Calculated properties

Si₂O₃(SO₄) in I4̄c2, no. 120 | hybrid DFT (HSE06) | formation energy -2.20 eV/atom
KNaSi₂O₅ in P2₁, no. 4 | DFT (r2SCAN) | formation energy -2.73 eV/atom
cesium rhodium nitride (Cs₂RhN₂) in P3̄m1, no. 164 | DFT (r2SCAN) | ρ 4.71 g cm⁻³ | E_coh 3.46 eV/atom | total density of states (TDOS) at EF 0.22 per eV per atom
Co3TaSe4 in P-43m | r²SCANh | atomic volume 22.7 Å³ per atom